DFT results

Within r2SCAN, YCuTe2 (#10) is found to have a ⟨d⟩ from the Te site to its 2 NNs of 2.616 Å.